Ba2MnWO6 [C2/m], on the lattice of Sr2MnWO6; GGA-PBEsol; ⟨dNN⟩: 2.116 Å; average of the 8 shortest interatomic distances from the Ba site: 2.811 Å